DFT results

Crystal & Space group & Method & Result \\
\hline
AgSbSn & Amm2 & WC & average DOS within approximately ±0.2 eV of the Fermi level 0.371 states/eV per atom; Fermi velocity averaged over the Fermi surface 9.864 10⁵ m/s; Drude plasma energy ħω_p averaged over directions 7.337 eV; product of resistivity and electron mean free path, averaged over directions 10.87 10⁻¹⁶ Ω m² \\
Fe5Al3 & Im-3m & DFT (r2SCAN) & average DOS within approximately ±0.2 eV of the Fermi level 0.760 states/eV per atom; degree of spin polarisation around E$_F$ -51.34 %; highest spin magnetic moment among all atomic sites 2.775 Bohr magnetons \\